Calculated properties

We ran transition-state theory on rev-vdW-DF2//r²SCAN+rVV10 (no better than guessing on published processes) on the initial uptake of MoOCl4 with no inhibitor on Si(100)-(2×1) with Cl-Si-Si-Cl dimers versus OH-terminated amorphous SiO$_{2}$ (4.1 groups/nm²) (precursor pressure at the surface 10 Pa) (remark: this method missed its lab check on sticking probabilities; first steps on ideal surfaces, not a film's selectivity; one patch of a glass that a learned potential made; the limits are for a further step that takes 1 s or no time; the slab has a lower form; this approach missed its lab check on selectivity; uptake on Cl-terminated Si may be too low) and found that its lower-bound log10 uptake selectivity (rate on Cl-terminated Si over rate on SiO$_{2}$) at 250 °C is -15.1, its lower-bound log10 uptake selectivity (rate on Cl-terminated Si over rate on SiO$_{2}$) at 400 °C is -14.3, its lower-bound log10 uptake selectivity (rate on Cl-terminated Si over rate on SiO$_{2}$) at 550 °C is -13.8, its upper limit of the log10 uptake rate ratio, Cl-terminated Si vs. SiO$_{2}$, at 250 °C is -8.9, its upper limit of the log10 uptake rate ratio, Cl-terminated Si vs. SiO$_{2}$, at 400 °C is -6.9 and its upper limit of the log10 uptake rate ratio, Cl-terminated Si vs. SiO$_{2}$, at 550 °C is -5.6.